We ran PBEsol on the (001) TaVB3 surface (Cmcm, no. 63) (9.1 Å film) and found that its surface formation energy is 3.53 J m-2.
When a sheet of Mo3S2Se4 is calculated with HSE06, the unit-cell edge length a is 3.237 angstrom, the b-axis lattice constant is 16.81 angstrom and the thickness between the outermost atoms is 3.370 angstrom.
When a neutral C vacancy (site 2 of 2) in W4C3 (I4/mmm) (35-atom cell) is calculated with HSE06, the mean density of states in a window of roughly ±0.4 eV centred on EF is 0.337 states/eV per atom.
When a V_N^× center (site 1 of 4) in Al3N2P (Cm, no. 8) (36-atom cell, from the pure elements) is calculated with r2SCAN, the formation energy is 4.52 eV.
When a V_Se^× center (site 4 of 5) in Cd5ZnSe5Te (Pmm2, no. 25) (24-atom cell, from the pure elements) is calculated with rSCAN (remark: doubtful: it includes the strain energy of another functional's geometry), the formation energy is 2.97 eV.
When CoPt8 (I4/mmm, no. 139) is calculated with PBEsol, the unit-cell edge length a is 8.246 angstrom, the c lattice constant is 3.872 angstrom, the density is 20.43 g/cm³, the mean nearest-neighbour distance is 2.698 angstrom and the minimum interatomic distance is 2.680 angstrom.
When a V_Se^× center (next to 2 Ta and 1 W) in TaWSe4 (Pmma, no. 51) (24-atom cell) is calculated with optB88-vdW (remark: doubtful: the average over energy may be far from the value at the Fermi level itself, and can even change the other way), the mean density of states in a window of roughly ±0.4 eV centred on EF is 0.364 states/eV per atom.
We ran r²SCAN+SOC on HfV8Mo3 (P3m1, no. 156) and found that its mean density of states in a window of roughly ±0.4 eV centred on EF is 0.742 states/eV per atom.
When the (100) CoNi3Al3 surface (Imm2, no. 44) (6.6 Å film) is calculated with r2SCAN (remark: doubtful), the mean density of states in a window of roughly ±0.2 eV centred on EF is 0.665 states/eV per atom.
When the (110) AgCuIn2Bi2 surface (F222, no. 22) (9.7 Å film) is calculated with r²SCAN+SOC (remark: doubtful: it includes the strain energy of another functional's geometry), the surface formation energy is 0.27 J m-2.
When HfVS2Se2 (Cm, no. 8) is calculated with PBEsol+SOC, the mean density of states in a window of roughly ±0.2 eV centred on EF is 0.507 states/eV per atom, the maximum spin magnetic moment on a single atom is 1.143 μ_B and the largest orbital moment magnitude on any atom is 0.020 μ_B.
We ran HSEsol on a Cr_i^× center in bcc chromium (32-atom cell, from the pure elements) (remark: doubtful: it includes the strain energy of another functional's geometry) and found that its formation energy is 6.10 eV.
When a W_Nb center in NbMo5 (C2/m, no. 12) (1 in 6) is calculated with PBEsol, the mean density of states in a window of roughly ±0.4 eV centred on EF is 0.578 states/eV per atom.
We ran rVV10 on a V_Te^× center (site 4 of 4) in AuGaTe2 (P1, no. 1) (32-atom cell) and found that its mean radial displacement of the defect's first coordination shell (positive outward) is -0.016 angstrom and its maximum host-atom displacement Δr_max is 1.000 angstrom.
We ran HSE06 on a V_Pd^× center (site 5 of 5) in WPd12In3 (P4/mmm, no. 123) (32-atom cell) and found that its mean density of states in a window of roughly ±0.4 eV centred on EF is 0.289 states/eV per atom.
We ran r2SCAN on CoNi5PdSb (I2_12_12_1, no. 24) and found that its mean density of states in a window of roughly ±0.4 eV centred on EF is 1.022 states/eV per atom, its spin polarisation in the vicinity of the Fermi level is -67.91 % and its maximum spin magnetic moment on a single atom is 2.168 μ_B.
When V2PtSi2 (P4/mbm) is calculated with r2SCAN, the V/N is 13.4 Å3/atom.
We ran PBEsol on the (001) Cr3Mn4 surface (I4/mmm, no. 139) (9.7 Å film) and found that its surface formation energy is 3.62 J m-2.
When Co6PdPt3Ni6 (Fmm2, no. 42) is calculated with EAM (force field), the bulk modulus B is 194 GPa.
When the (11-20) AlBNP surface (P3m1, no. 156) (6.3 Å film) is calculated with HSE06, the surface formation energy is 1.39 J m-2.
When a Cd_Tl center in KTlI2 (R-3m, no. 166) (1 in 7) is calculated with HSE06, the unit-cell edge length a is 5.024 angstrom, the c lattice constant is 24.63 angstrom, the avg. dopant–NN distance (6 neighbors) is 3.433 angstrom and the relative change in volume per atom is -1.249 %.
When the (100) Au2SnBi surface (Pmmn, no. 59) (4.4 Å film) is calculated with HSE06 (remark: doubtful: it includes the strain energy of another functional's geometry), the surface formation energy is 0.53 J m-2.
When Ba substituting for Cs in Cs2AgAuTe2 (P-6m2) (1 in 8) is calculated with r2SCAN, the ΔE_sub is -0.29 eV.
We ran HSE06 on Ti4Mn2Rh4Au2AlGa3 (Fmm2) and found that its mean density of states in a window of roughly ±0.4 eV centred on EF is 0.271 states/eV per atom and its energy relative to the composition-weighted average of Ti2MnRh2AuGa2 and Ti2MnRh2AuAl2 in their P-4m2 forms is -0.578 meV atom⁻¹.